Computed values

| formula | symmetry | functional | result |
|---|---|---|---|
| TiRhPdGe | I-4m2 | DFT (r2SCAN) | states at the Fermi level per eV per atom of its element (Ti 3d) 0.94; states at the Fermi level per eV per atom of its element (Rh 4d) 0.76; states at the Fermi level per eV per atom of its element (Pd 4d) 0.43; states at the Fermi level per eV per atom of its element (Ge 4s) 0.018; states at the Fermi level per eV per atom of its element (Ge 4p) 0.41 |
| o-triiron boride | - | DFT (r2SCAN) | states at the Fermi level per eV per atom of its element (Fe 3d) 0.46; states at the Fermi level per eV per atom of its element (B 2p) 0.15 |
| Zr₂VMn₃ | R3̄m | DFT (r2SCAN) | states at the Fermi level per eV per atom of its element (Zr 4d) 0.50; states at the Fermi level per eV per atom of its element (V 3d) 0.32; states at the Fermi level per eV per atom of its element (Mn 3d) 0.37 |
| AgSc₆S₄ | Cmcm | DFT (r2SCAN) | states at the Fermi level per eV per atom of its element (Ag 4d) 0.078; states at the Fermi level per eV per atom of its element (Sc 3d) 0.83; states at the Fermi level per eV per atom of its element (S 3p) 0.059 |
| La₂InGa₄Al₃ | P4̄m2 | DFT (r2SCAN) | states at the Fermi level per eV per atom of its element (La 5d) 0.63; states at the Fermi level per eV per atom of its element (La 4f) 0.16; states at the Fermi level per eV per atom of its element (In 5s) 0.079; states at the Fermi level per eV per atom of its element (In 5p) 0.14; states at the Fermi level per eV per atom of its element (Ga 4s) 0.073; states at the Fermi level per eV per atom of its element (Ga 4p) 0.16 |
| Y₂Sc₅Ir₃ | Cmc2₁ | DFT (r2SCAN) | states at the Fermi level per eV per atom of its element (Y 4d) 1.14; states at the Fermi level per eV per atom of its element (Sc 3d) 0.98; states at the Fermi level per eV per atom of its element (Ir 5d) 0.22 |
| Ba₂HgBi₂ | Cmc2₁ | r2SCAN+rVV10 | states at the Fermi level per eV per atom of its element (Ba 5d) 0.002; states at the Fermi level per eV per atom of its element (Hg 5d) 0.00; states at the Fermi level per eV per atom of its element (Bi 6s) 0.00; states at the Fermi level per eV per atom of its element (Bi 6p) 0.010 |
| Hf2TiAgN | P4/mmm | DFT (r2SCAN) | states at the Fermi level per eV per atom of its element (Hf 5d) 0.49; states at the Fermi level per eV per atom of its element (Ti 3d) 0.70; states at the Fermi level per eV per atom of its element (Ag 4d) 0.088; states at the Fermi level per eV per atom of its element (N 2p) 0.036 |
| BiRhTe | Pmn2₁ | DFT (r2SCAN) | states at the Fermi level per eV per atom of its element (Bi 6s) 0.031; states at the Fermi level per eV per atom of its element (Bi 6p) 0.13; states at the Fermi level per eV per atom of its element (Rh 4d) 0.26; states at the Fermi level per eV per atom of its element (Te 5s) 0.029; states at the Fermi level per eV per atom of its element (Te 5p) 0.20 |
| Sc3Pd12Cu | P4/mmm | DFT (r2SCAN) | states at the Fermi level per eV per atom of its element (Sc 3d) 0.50; states at the Fermi level per eV per atom of its element (Pd 4d) 0.72; states at the Fermi level per eV per atom of its element (Cu 3d) 0.40 |
| BaAu₅In₂ | Pnma | DFT (r2SCAN) | states at the Fermi level per eV per atom of its element (Ba 5d) 0.44; states at the Fermi level per eV per atom of its element (Au 5d) 0.073; states at the Fermi level per eV per atom of its element (In 5s) 0.097; states at the Fermi level per eV per atom of its element (In 5p) 0.53 |
| Mg₄Rh₇Sb₆ | Im3̄m | DFT (r2SCAN) | states at the Fermi level per eV per atom of its element (Rh 4d) 0.34; states at the Fermi level per eV per atom of its element (Sb 5s) 0.043; states at the Fermi level per eV per atom of its element (Sb 5p) 0.20 |
| CaIn₂Ge | P4/mmm | DFT (r2SCAN) | states at the Fermi level per eV per atom of its element (Ca 3d) 0.34; states at the Fermi level per eV per atom of its element (In 5s) 0.099; states at the Fermi level per eV per atom of its element (In 5p) 0.29; states at the Fermi level per eV per atom of its element (Ge 4s) 0.064; states at the Fermi level per eV per atom of its element (Ge 4p) 0.43 |
| Au₅Al₄ | Immm | DFT (r2SCAN) | states at the Fermi level per eV per atom of its element (Au 5d) 0.059; states at the Fermi level per eV per atom of its element (Al 3p) 0.20 |
| La₄CO₃ | P2/c | DFT (r2SCAN) | states at the Fermi level per eV per atom of its element (La 5d) 0.46; states at the Fermi level per eV per atom of its element (La 4f) 0.089; states at the Fermi level per eV per atom of its element (C 2p) 0.11; states at the Fermi level per eV per atom of its element (O 2p) 0.037 |
| Ca₂RuSi₂ | C2/m | DFT (r2SCAN) | states at the Fermi level per eV per atom of its element (Ca 3d) 0.32; states at the Fermi level per eV per atom of its element (Ru 4d) 0.70; states at the Fermi level per eV per atom of its element (Si 3p) 0.35 |